amorphous SiOₓ with x = 1.75 (modelled as Si40O70), reaction Si-Si + H2O → Si-OH + H-Si of one molecule with one Si-Si bond, at the bond with the lowest transition state found by rev-vdW-DF2 on r²SCAN+rVV10 geometries (remark: barely checked against measurements; the glass is a bond-switching model; probably about 0.2 eV too low, to judge by coupled cluster on molecules) => activation energy Ea from the lowest-energy pre-reaction state at the bond 1.99 eV
a-InGaZnO₄ containing one V_O (cooling rate = 270 K/ps), site average by HSE06 (relaxed in HSE06) + transition-state theory with r²SCAN prefactors (remark: a learned potential made the glass; not checked against measurements) => common logarithm of the vacancy jump frequency in s⁻¹ over the lowest barrier, charge state +2, at 100 °C 3.3, common logarithm of the vacancy jump frequency in s⁻¹ over the lowest barrier, charge state +2, at 250 °C 6.0, common logarithm of the vacancy jump frequency in s⁻¹ over the lowest barrier, charge state +2, at 400 °C 7.5
cubic W (Im3̄m, cubic), (112)[1̄1̄1] shear at a constant hydrostatic pressure of 8 GPa, other stress components relaxed, stress and strain relative to the hydrostatic state by PBEsol (remark: not checked against measurements) => ideal shear strength τ_max (first peak of true stress vs. strain) 19.5 GPa, engineering shear strain at peak shear stress 17.5 %
gas-phase reaction Nb(NtBu)Br3 → Nb(NtBu)Br2 + Br by ωB97M-V//PBE0-D3(BJ) (remark: not checked against measurements) => ΔH_diss(298 K) of the bond 362.8 kJ/mol, Gibbs free energy of reaction at 298 K and 1 bar 314 kJ/mol, Gibbs free energy of reaction at 500 K and 1 bar 279 kJ/mol, Gibbs free energy of reaction at 700 K and 1 bar 245 kJ/mol